| Formula | Space group | System | Method | Remark | Result |
|---|---|---|---|---|---|
| SiCl4 adsorbed on the Si-terminated NiSi2(111) surface precovered with 15.6 Si atoms/nm² | - | lateral cell area: 1.15 nm² | rev-vdW-DF2 | - | q_Bader(ads) -0.05 e; work function shift upon adsorption -0.13 eV; wavenumber of the stiffest harmonic adsorbate mode 593 cm-1 |
| TiAl3 | I4/mmm | interstitial iodine atom (I_i), I on the Al site with the host atom pushed off it, p(I2) = 1 bar, assuming no compound formation | r2SCAN meta-GGA | not checked against measurements; the lowest interstitial has a host atom off its site, which may take a high barrier to reach; a lower, broken-up form of the interstitial isn't counted | log₁₀ ceq (dissolved I atoms per host atom, T = 100 °C) -74.7; log₁₀ ceq (dissolved I atoms per host atom, T = 400 °C) -43.5; log₁₀ ceq (dissolved I atoms per host atom, T = 800 °C) -29.0 |
| single nickel atom on the (110) face of copper | - | - | transition-state theory on RPBE with r2SCAN+rVV10's prefactor | the same calculation in r2SCAN+rVV10 missed its lab check on barriers | rate constant k_hop(25 °C) per path, easiest direction 1.3e+07 s⁻¹; rate constant k_hop(100 °C) per path, easiest direction 1.5e+08 s⁻¹; rate constant k_hop(250 °C) per path, easiest direction 2.5e+09 s⁻¹; rate constant k_hop(400 °C) per path, easiest direction 1.2e+10 s⁻¹ |
| aqueous cleavage of the Si-Si bond of SiH2-SiH2 in the ring SiH2(SiH2)5 (a cluster model of amorphous silicon) by HF | - | associative attack at 1 molar etchant, with 3 more water molecules included explicitly | PBE0-D3(BJ)/SMD//B3LYP-D4 | this method missed its lab check; in ωB97M-V/SMD it lies below a neighboring minimum, so is no barrier from that side | relative Gibbs free energy of TS1 (Si-F bond forming and 2 H transfers, 25 °C, separated reactants set to zero) 79.7 kJ mol⁻¹ |